DFT results

HSE06 predicts that Ga_Si in TiPdSi [Pnma] (1 in 16) (remark: doubtful: it includes the strain energy of another functional's geometry) has a substitution energy of 1.0 eV.

r2SCAN gives Ir5Pd(10-10) surface [P-3m1] (9.4 Å film) a DOS within ~0.2 eV of EF of 1.115 states/eV per atom.

SevenNet-0 (machine-learned potential) gives AuAg2Sn4 [C2/m] (remark: doubtful: it relaxed to a cell whose proportions differ from the given one's by over 8%) a K0 of 61 GPa.

PBEsol gives Ba3Pd2Ga2 [Immm] a ΘD (elastic) of 142.3 K.

HSE06 gives CsAgBiCl6(100) surface [C2] (10.7 Å film) a theoretical energy gap of 0.0 eV.

SevenNet-l3i5 (machine-learned potential) gives Au2Cu8Si [C2/m] a minimum optical phonon frequency ω_min at the Γ point (imaginary modes negative) of 62.04 1/cm.

r2SCAN gives Mg2YPd4Al(10-10) surface [R-3m] (5.2 Å film) a surface energy γ of 1.3 J m-2.

PBEsol gives RbTlI2(11-20) surface [R3m] (14.7 Å film) an E_vac − E_CBM of 2.3 eV.

vdW-DF3-opt1 predicts that SiCN2 [Pmn21] has a hole conductivity effective mass (directional harmonic mean) of 0.570 m₀.

PET-OMat-S (machine-learned potential) predicts that the (110) surface of MgVO3 [Cmcm] (18.6 Å film) has a surface energy γ of 1.2 J m-2.

r2SCAN gives BaMg5Al2 [Immm] a ΔEf of -0.1 eV per atom.

r2SCAN predicts that VPt3(0001) surface [P63/mmc] (4.5 Å film) has a surface energy γ of 1.8 J m-2.

PBEsol predicts that a (001) film of CaPdIn2 (about 8 Å thick, with Sn for the outermost In) has an average nearest-neighbour interatomic distance of 2.740 Å, a z_max − z_min of the atomic positions of 6.642 Å and a substituent–host nearest-neighbor distance in the film of 2.667 Å.

PBEsol predicts that CuSn4 [Ccce] has a DOS within ~0.4 eV of EF of 0.431 states/eV per atom and a highest phonon frequency at q = 0 for the cell used in the calculation of 158.6 1/cm.

PBEsol gives a neutral Hf-on-Pd antisite in Hf2PdNi3Al2 [P3m1] (32-atom cell, from the pure elements) an E_form of 3.0 eV.

r2SCAN predicts that the (11-20) surface of Pb4CdSTe4 [R-3m] (6.6 Å film) has a surface energy γ of 0.4 J m-2.

r2SCAN+D3(BJ)-ATM gives Ag9Cu(100) surface [C2/m] (9.9 Å film) a DOS within ~0.2 eV of EF of 0.242 states/eV per atom.

r2SCAN+rVV10 gives GePTe3 [P21/m] a volume per atom of 27 Å3/atom.

PBEsol gives Na_Ti in BaTiO3 [Amm2] (1 in 8) (remark: doubtful) a substitution energy of 10.4 eV.

r2SCAN+rVV10 gives Pt_Ti× (site 1 of 2) in Ti2SnPtS8 [P3m1] (36-atom cell, from the pure elements) an E_form of 3.7 eV.

r2SCAN+SOC predicts that Ag2Zn3Ga2(001) surface [C2/m] (19.6 Å film) has an electron work function of 4.5 eV.

HSE06 gives Mn2AuN(11-20) surface [R-3m] (7.2 Å film) a net magnetization of 1.8 μB per atom.

PET-OMat-S (machine-learned potential) gives HfTi3C4 [Cmce] a K0 of 219 GPa.

PET-OMAD-S (machine-learned potential) predicts that V_S× (site 2 of 3) in a sheet of Pt4S3Se5 (36-atom cell, from the pure elements) has an E_form of 2.0 eV.

HSE06 predicts that monoclinic InTaO4 has a theoretical largest eigenvalue gap in the neighborhood of the Fermi level of 5.323 eV and a theoretical occupied-unoccupied gap of 5.323 eV.

r2SCAN predicts that BaPdN [P42/mmc] has an a-axis length of 3.916 Å and a length of lattice vector c of 8.220 Å.

HSE06 gives Al_Hg in Hg4ZnSeTe4 [I-4] (1 in 12) a theoretical largest eigenvalue gap in the neighborhood of the Fermi level of 0.347 eV and a theoretical occupied-unoccupied gap of 0.000 eV.

DD-RSH-CAM predicts that a neutral Na vacancy in RbNaMg2P2 [P4mm] (24-atom cell) (remark: doubtful) has a total spin moment ms of the cell of 1 Bohr magnetons.

PBEsol+DMFT gives Ir_Co (3-fold site) in Co5B2Si [Fmmm] (1 in 20) a largest screened d-shell local moment in the paramagnetic phase of 0.412 Bohr magnetons and a maximum instantaneous local moment of a d shell of 1.464 Bohr magnetons.

PBEsol gives Cs3AgO [P63/mmc] (remark: doubtful) a hole conductivity effective mass (directional harmonic mean) of 1.108 m₀.

r2SCAN+rVV10 gives As_Se (next to 3 Sn) in HfSnSe4 [P-3m1] (1 in 16) (remark: doubtful: the moment doesn't fit the electron count, so bands are partly filled on this k-mesh) a total spin moment ms of the cell of 0.778 Bohr magnetons and a highest spin magnetic moment among all atomic sites of 0.188 Bohr magnetons.

optPBE-vdW predicts that Cu substituting for Ni (site 1 of 4) in ScMn3Ni8 [P3m1] (1 in 24) has a DOS within ~0.4 eV of EF of 0.928 states/eV per atom, an electron spin polarization in an energy window around EF of -34.34 %, a total spin moment ms of the cell of 42.33 Bohr magnetons and a highest spin magnetic moment among all atomic sites of 3.655 Bohr magnetons.